Compound; Symmetry; System; Theory; Remark; Electron affinity χ [eV]; measured
Sb2S2BrI; -; Se-for-I substitution in a sheet, doped with 16.7% selenium; HSEsol; -; 5.63; -
CsInSe3 (100); P21/c, No. 14; d_slab = 8.0 Å; DFT (PBEsol); -; 2.94; -
Sr2NF (11-20); R-3m, No. 166; d_slab = 3.8 Å; PBE0@PBE; -; 1.24; -
periclase (MgO); -; (110) slab, d_slab = 16.5 Å; DFT (PBEsol); -; 2.66; MgO (Fm-3m): electron affinity 1 eV
BaCa2S3 (11-20); P-3m1, No. 164; d_slab = 8.3 Å; HSE06@PBE; -; 1.63; -
In2O3 (100); C2/m, No. 12; d_slab = 12.9 Å; PBE0+D3(BJ); -; 4.81; In2O3 (Ia-3): electron affinity 4.5 eV
θ-Al2O3; C2/m; (100) surface, 5.8 Å film; DFT-LDA; -; 2.75; Al2O3 (amorphous): electron affinity 3 eV
Ge3SSeTe (010); Cm, No. 8; d_slab = 10.0 Å; MS2; -; 4.34; -
SnSi2Ge3 (100); I-4m2, No. 119; 6.1-Å-thick slab passivated with hydrogen; DFT (PBEsol); -; 3.47; -
ordered Ge0.5Si0.5O2 (010); P21/c, No. 14; d_slab = 6.5 Å; HSE06@PBE; -; 5.03; -
AuH4CoO4; P-1, No. 2; nanosheet, 2L; LDA+U; -; 3.38; -
phenacite-type Ge3N4 (0001); -; d_slab = 6.2 Å; DFT (PBE); -; 5.20; -
ordered Cd0.5Zn0.5Se (11-20); P3m1, No. 156; d_slab = 4.2 Å; DFT (PBEsol); -; 3.71; -
ordered WS1.5Se0.5; Cm, No. 8; nanosheet, layer number N = 1; PBE+D3(BJ); doubtful; 3.90; -
AlN; -; (110) surface slab, around 9 Å in thickness; PBE0@PBE; -; 2.87; -
NaAgO2 (100); C2/m, No. 12; d_slab = 11.2 Å; DFT (PBEsol); -; 4.87; -
ilmenite CdSnO3 (11-20); -; d_slab = 11.0 Å; DFT (PBEsol); -; 5.74; -
α-cristobalite SiO2 (001); P43212, No. 96; d_slab = 5.3 Å; DFT (PBEsol); -; 4.63; SiO2 (phase not stated): electron affinity 0.9 eV
Sc3Sb3Se2STe6; -; nanosheet; DFT (PBEsol); doubtful; 3.50; -
BiSb3Te6; -; nanosheet; DFT (PBEsol); -; 4.36; -
GePbCSn; R3m; (11-20) surface, 4.1 Å film; DFT (PBEsol); -; 4.03; -
InBP2; P3m1; (11-20) surface, 3.6 Å film; DFT (PBEsol); -; 4.47; -
antifluorite Mg2Ge (111); -; d_slab = 11.0 Å; SCAN; -; 2.60; -
GaAlN2; Pmn21; (100) surface, 9.4 Å film; DFT-LDA; -; 3.73; -
sinoite (Si2N2O); -; (110) slab, d_slab = 18.8 Å; DFT (PBEsol); -; 2.98; -
ordered chalcopyrite ZnSnP2 (110); -; d_slab = 4.0 Å; HSE06@PBE; -; 3.99; ZnSnP2 (chalcopyrite, I-42d): electron affinity 4.25 eV
ordered Mg0.2Zn0.8S; -; (11-20) surface slab, ~8 Å thick, indexed on the ordered crystal's axes; HSE06@PBE; -; 3.25; -
ZnSnSb2; -; (110) film, about 9 Å thick; HSE06@PBE; -; 4.27; -
ordered In0.5Al0.5Sb (11-20); R3m, No. 160; d_slab = 4.5 Å; DFT (PBEsol); -; 3.78; -
ordered Mg0.8Zn0.2O (110); I4/m, No. 87; d_slab = 4.7 Å; DFT (PBEsol); -; 2.78; -
3C-SiC (110); -; 9.2-Å-thick slab passivated with hydrogen; PBE+D3(BJ); -; 3.10; -
2H-GaSb (10-10); -; d_slab = 14.9 Å; DFT (PBEsol); -; 4.07; GaSb (cubic, F-43m): electron affinity 4.06 eV (300 K)